First-principles data

compound, symmetry, system, method, remark, energy of formation [eV]
Cd5ZnS3Se3, Cm, "neutral Cd vacancy (site 4 of 5), 24-atom cell, from the pure elements", PBEsol, doubtful, 3.69
TaTiSr2O6, No. 225, "neutral vacancy on the Sr sublattice, 30-atom cell, from the pure elements", HSE06, doubtful: it includes the strain energy of another functional's geometry, 2.20
Bi3ScS6, No. 11, "neutral vacancy on the Bi sublattice (site 1 of 3), 40-atom cell, from the pure elements", MS-B86bl, doubtful: it includes the strain energy of another functional's geometry, 2.03
MoNbTa2B4, No. 38, "neutral H interstitial, 24-atom cell, from the pure elements", r2SCAN, -, 0.91
ordered GeS0.5Te0.5, No. 160, "neutral vacancy on the S sublattice, 28-atom cell, from the pure elements", PBEsol, doubtful, 2.26
WV2, No. 194, "neutral vacancy on the vanadium sublattice (site 2 of 2), 36-atom cell, V-rich", PBEsol, -, 2.54
CoRu3Sc2, No. 166, "neutral vacancy on the Co sublattice, 24-atom cell, from the pure elements", MACE-MPA-0 (machine-learned potential), -, 1.62
Pt2CuAl3, P-4m2, "neutral Al vacancy (next to 4 Pt), 24-atom cell, from the pure elements", PET-OMAD-S (machine-learned potential), -, 2.54
GaPd14V, No. 123, "neutral vacancy on the Pd sublattice (site 2 of 5), 32-atom cell, from the pure elements", PBEsol, -, 1.56
FeRuTe4, No. 10, "neutral vacancy on the Fe sublattice, 24-atom cell, from the pure elements", PBEsol, -, 1.60
Al2La3Mg, No. 164, "neutral vacancy on the Al sublattice (site 3 of 3), 48-atom cell, from the pure elements", HSE06, doubtful: it includes the strain energy of another functional's geometry, 1.86
Li2CuRhO4, P2/m, "neutral Rh vacancy, 32-atom cell, from the pure elements", SevenNet-0 (machine-learned potential), -, 2.54